formula; case; functional; remark; result
freestanding HfO2 membrane with (-101) faces and 8 cation layers, derived from the monoclinic P21/c polymorph; with 1 adsorbed HF per face in a 35 Å² surface unit cell; r²SCAN+rVV10; not checked against measurements; "percentage change from bulk in the separation of cation layers 1 and 2 (labelled from the surface inwards, mean of upper and lower faces) -5.7 %; percentage change from bulk in the separation of cation layers 2 and 3 (labelled from the surface inwards, mean of upper and lower faces) 3.6 %; percentage change from bulk in the separation of cation layers 3 and 4 (labelled from the surface inwards, mean of upper and lower faces) 0.4 %; percentage change from bulk in the separation of cation layers 4 and 5 (labelled from the surface inwards, mean of upper and lower faces) 0.0 %"
slab model of the antipolar orthorhombic Pbca Hf0.5Zr0.5O2 (211) surface (free-standing, 5 cation layers); bare slab with cations ordered in alternating Hf and Zr planes, Miller indices for a 10.0 × 5.2 × 5.1 Å cell; r²SCAN+rVV10; this method missed its lab check; "percent change in the distance between cation planes 1 and 2 with respect to the bulk (counting from the side with the higher vacuum level) 0.3 %; percent change in the distance between cation planes 2 and 3 with respect to the bulk (counting from the side with the higher vacuum level) 0.1 %; percent change in the distance between cation planes 3 and 4 with respect to the bulk (counting from the side with the higher vacuum level) 0.1 %; percent change in the distance between cation planes 4 and 5 with respect to the bulk (counting from the side with the higher vacuum level) 0.3 %"
free-standing ZrO2 slab (parent phase: tetragonal P42/nmc, orientation: (001), cation layers: 4); indices based on a 3.6 × 3.6 × 5.2 Å unit cell, F substituted for 2 O per 26 Å² on each face, 2 F per O removed; r²SCAN+rVV10; "not checked against measurements; the film left that phase as it relaxed, and what it became depends on the search"; "percentage change from bulk in the separation of cation layers 1 and 2 (labelled from the surface inwards, mean of upper and lower faces) 4.5 %; percentage change from bulk in the separation of cation layers 2 and 3 (labelled from the surface inwards, mean of upper and lower faces) -6.3 %"